crystal, space group, method, result
La3 N3 O4 Ti2, No. 119, PBEsol, hole effective mass (harmonic mean over directions) 0.565 m0
Ag1 Au1, No. 123, WC, D(E) averaged from about 0.2 eV below to about 0.2 eV above EF 0.278 states/eV per atom; Fermi velocity averaged over the Fermi surface 12.28 10⁵ m/s